DFT results

PET-OMAD-S (machine-learned potential) run on Ga3BP4 (I-42m), Fmm2 order finished: volume = 17.5 Å³/atom